| crystal | space group | theory | bulk modulus [GPa] |
|---|---|---|---|
| hexagonal ordered Ba0.5Ca0.5As | P-6m2, No. 187 | DFT (PBEsol) | 43 |
| Pd4Au3Sn2 | C2/m | PET-OMAD-S (machine-learned potential) | 152 |
| monoclinic ZrTa7Al4C4 | Cm, No. 8 | SevenNet-0 (machine-learned potential) | 157 |
| Bi2I5Br | P1 | HSE06+D3(BJ) | 15 |
| VNbO4 | C2/m | PET-OMat-S (machine-learned potential) | 155 |
| monoclinic SrLaGa2 | P2_1/m, No. 11 | MACE-MPA-0 (machine-learned potential) | 33 |
| orthorhombic Fe4Co4PtNi | Amm2, No. 38 | PET-OMat-S (machine-learned potential) | 146 |
| BaSrSi | Pnma | DFT (PBEsol) | 30 |
| tetragonal Ti4TaRu3Al2 | P4mm, No. 99 | DFT (PBEsol) | 168 |
| tetragonal HfZr3TiN5 | I4mm, No. 107 | PET-OMat-S (machine-learned potential) | 241 |
| hexagonal Mg3CuAl3Ge2 | P-62m, No. 189 | DFT (PBEsol) | 74 |
| monoclinic SrCuMnTe3 | P2_1/m, No. 11 | MACE-MPA-0 (machine-learned potential) | 35 |